First-principles data

| Crystal | Space group | Case | Method | Substitution energy [eV] |
|---|---|---|---|---|
| Ta₂Nb₇ | C2/m | Hf on the Nb site (HfNb) (site 1 of 4), 1-in-28 replacement | HSE | 0.3 |
| Ta₄NbMo₂C₇ | Cm | Cr on the Mo site (CrMo) (site 1 of 2), 1-in-6 replacement | r2SCAN+rVV10 | -0.1 |
| Rb2TeCl2Br4 | I4/m | Al substituting for Te, 1 in 4 | PET-OMat-S (machine-learned potential) | -2.5 |
| ordered Hf₂.₅Zr₀.₅C₂N | P3m1 | Cl on the C site (ClC) (site 1 of 4), 1-in-16 replacement | r²SCAN | 3.3 |